DFT results

According to r2SCAN, La2Pd4Zn5 (Fmmm) (face: (1 3 3)) has a minimum surface energy among terminations of the (133) plane of 1.10 J m⁻².